ωB97M-V//r²SCAN+rVV10 with a CCSD(T) cluster correction predicts that the etch step (*O)3Si(OH) + SF4(g) → (*O)3SiF + SF3(OH)(g) (SF4 replacing OH) on hydroxylated α-cristobalite SiO<sub>2</sub>(101) with 4.9 single silanols per nm² (A = 1.63 nm² per surface cell) (remark: r2SCAN+rVV10 missed its lab check on barriers) has an intrinsic activation energy (relative to the adsorbed reactant) of 1.14 eV, a transition-state energy relative to the separated reactants of 0.69 eV, a reverse reaction barrier with the products still adsorbed of 1.21 eV and an overall activation energy with desorption included, taken as the largest climb from any state to a later one of 1.14 eV.